Simulation summary

Compound  Case  Method  Remark  Result
SiOCH, modeled as methylated amorphous SiO<sub>2</sub> with 2.8 Si-CH<sub>3</sub> and 1.4 OH per nm²  reaction C6H15OSi* + H* → C6H16OSi at a full inhibitor layer of (tert-butyl)(dimethylamino)dimethylsilane (bound by SiMe2(tBu)(NMe2) + H* → SiC6H15* + C2H7N; 0.7 per nm²), 1.45 nm² surface unit cell  r²SCAN+rVV10  this method missed its lab check on layers' densities and losses; from a constrained structure, not a true saddle; one patch of a glass that a learned potential made; the products lie above the transition state; the saddle may be that of another motion; the slab may have a lower form  activation energy E<sub>a</sub> 5.78 eV
the reaction cyclo[CH2CH2CH2CH2CH2]* → cyclo[CH2CH2CH2CH2CH]* + H* on Ir(111)  -  RPBE//rev-vdW-DF2  the reactant is unbound in this method, so this means little  forward activation barrier from the adsorbed reactant 0.78 eV
the reaction H2O* → OH* + H* on Ru(0001) precovered with 1.9 (EtCp) per nm²  1.59 nm² cell  harmonic transition-state theory on optB88-vdW//rev-vdW-DF2  the same calculation in rev-vdW-DF2 missed its lab check on clean surfaces' barriers  log10 k<sub>f</sub>(200 °C) in s⁻¹ 7.8; log10 k<sub>f</sub>(300 °C) in s⁻¹ 8.6; log10 k<sub>f</sub>(400 °C) in s⁻¹ 9.2; log10 of the site-normalized backward rate constant in s⁻¹ at unit coverages, 300 °C 3.8
α-Al<sub>2</sub>O<sub>3</sub>  Ru<sub>Al</sub> center, minimum-energy configuration at every charge state  DFT-HSE06  the supercell may bias an open shell's anisotropy; not checked against measurements  change in defect formation energy at -1.5% volumetric strain under hydrostatic deformation, charge state 0 155 meV; change in defect formation energy at +1.5% volumetric strain under hydrostatic deformation, charge state 0 -148 meV; ΔE<sub>form</sub> (-2% biaxial strain, (001) plane, q = 0) 312 meV; ΔE<sub>form</sub> (+2% biaxial strain, (001) plane, q = 0) -318 meV; ΔE<sub>form</sub> (-1% strain, uniaxial stress ∥ [100], q = 0, most stable orientation) 55 meV; ΔE<sub>form</sub> (+1% strain, uniaxial stress ∥ [100], q = 0, most stable orientation) -56 meV
an interstitial O2 molecule in amorphous Ga2O3  at a site beside a void where it rests at charge 0 as a triplet O2 molecule, with O bonded to no metal, and O bonded to no metal, Fermi level at the conduction band minimum, against O2 gas  DFT-r2SCAN  a learned potential made the glass; not checked against measurements, and a related check on crystals missed; without dispersion; one site in one model  energy of formation for charge state 0 -0.08 eV; energy of formation for charge state -1 -0.10 eV; energy of formation for charge state -2 -0.75 eV
the gas-phase reaction CdI → Cd + I  -  a collision-limit estimate on ωB97M(2)//PBE0-D3(BJ)  not checked against measurements  log10 of the upper limit to the high-pressure-limit rate constant (s⁻¹) at 200 °C 2.7; log10 of the upper limit to the high-pressure-limit rate constant (s⁻¹) at 300 °C 4.6; log10 of the upper limit to the high-pressure-limit rate constant (s⁻¹) at 400 °C 6.0
aqueous conversion of [Hf(C6H5O7)(OH)2(H2O)2]⁻ (capped octahedral, singlet, ligand bound by 1 alcohol O and 2 carboxyl O, protonated at carboxyl O) to [Hf(C6H5O7)(OH)2(H2O)]⁻ (octahedral, singlet, ligand bound by 1 alcohol OH and 2 carboxyl O, protonated at coordinated alcohol O)  balanced by liquid water; ligand, in any protonation state: citrate  r²SCAN-D4/SMD//B3LYP-D4 with no outer waters  not checked against measurements  ΔG°(25 °C) -1.4 kJ/mol
Mg impurity in a Σ3 [1-10](112) symmetric tilt boundary of FCC Al  sitting substitutionally on Al positions, solute excess counted as 1.28 solute atoms per nm²  LAK + Landauer transport  the same calculation in r2SCAN missed its lab check on pure metals' clean boundaries; the solute changed the boundary's structure; may not be converged  solute-induced increase in specific grain boundary resistance -0.010 fΩ m²; ASR (area-specific resistance) 0.341 fΩ m²; 1 − T̄ (T̄ = mean electron transmission probability) 32.1 %; Landauer conductance per unit cross-sectional area 0.9426 ×10¹⁵ S/m²
chlorinated monoclinic HfO<sub>2</sub>(-111) surface at a Cl coverage of 9.2 nm⁻²  ligand transfer Cl* + CH3COOH → CH3COO* + HCl, which hands CH3COO to a top Hf atom (originally bonded to 4 O and 3 Cl), surface unit cell of 1.31 nm²  r²SCAN+rVV10  this method missed its lab check on barriers; includes the strain of a crowded layer  activation energy from the adsorbed state 1.30 eV; apparent activation barrier relative to the separated reactants 0.63 eV; overall barrier including desorption (largest rise from any state to a later one) 1.30 eV
OSiO adsorbed on Rh(211)  -  rev-vdW-DF2  -  net QTAIM charge on the adsorbate -0.25 e; adsorption-induced work function change at a coverage of one adsorbate per 1.07 nm² 0.41 eV; highest harmonic wavenumber of the adsorbate 958 cm-1
gaseous Mo(NtBu)2Me2  name: bis(tert-butylimido)dimethylmolybdenum  B2GP-PLYP-D3(BJ)//ωB97X-D3(BJ)  not checked against measurements  vertical electron affinity EA_v -0.16 eV; adiabatic EA 0.52 eV; vertical electron detachment energy of the anion 1.01 eV
rearranged OH-terminated amorphous InGaZnO<sub>4</sub> with 3.4 OH/nm² replaced by F  surface unit cell of 1.16 nm²  r²SCAN+rVV10  from a provisional projection; one patch of a glass that a learned potential made  initial-state average ICOHP of the back bonds to O left unbroken, for surface Zn that gains 1 added F neighbours -1.65 eV; ICOHP_avg,after of retained Zn–O back bonds for surface Zn coordinated by 1 added F -1.67 eV
TiI adsorbed on Si-terminated C54-TiSi2(111) precovered with 8.8 Si per nm²  1.36 nm² cell  RPBE//rev-vdW-DF2  the same calculation in rev-vdW-DF2 missed its lab check on clean surfaces  E<sub>f</sub> [reference phases: Ti(s), HI(g), H<sub>2</sub>(g)] -2.17 eV; weakening of adsorption relative to the clean surface (positive if weaker) 0.01 eV
Pca2₁ Hf<sub>0.5</sub>Zr<sub>0.5</sub>O<sub>2</sub> with 6.25% Gd on cation sites, compensated by vacancies on 1.56% of O sites  (001) thin film, -1% epitaxial strain, one Hf<sub>15</sub>Zr<sub>15</sub>Gd<sub>2</sub>O<sub>63</sub> SQS supercell, lowest unconstrained path found for ferroelectric switching of 32 f.u.  DFT-r2SCAN  not checked against measurements  switching barrier E<sub>b</sub> 31.1 meV per formula unit
4H-CSi  Cu<sub>Si</sub> center, 4H polytype, charge 0, spin 3/2, on the hexagonal site of Si, about C3v symmetry, nucleus: C with 4 Si at 1.88 to 1.89 Å, 4.75 Å from the atom with the most spin, mean of 3 alike  DFT-HSE06  -  ¹³C hyperfine tensor eigenvalue with the smallest absolute value 2.67 MHz; intermediate-magnitude principal value of the ¹³C hyperfine tensor 2.77 MHz; A(¹³C) principal value (largest in magnitude) 6.45 MHz; core-polarization contribution to the ¹³C isotropic hyperfine coupling constant -1.22 MHz
Ti-site co-substituted α-PbO<sub>2</sub>-type TiO<sub>2</sub> (2 Al + 2 Ta, 8-f.u. cell)  most favorable arrangement found, no external stress  DFT-PBEsol  the same calculation in r2SCAN+rVV10 missed its lab check; these methods wrongly put other TiO2 phases below rutile; the α-PbO2-type cell's phonons weren't tested  ΔE<sub>tot</sub> w.r.t. the rutile-type phase -55.5 meV per formula unit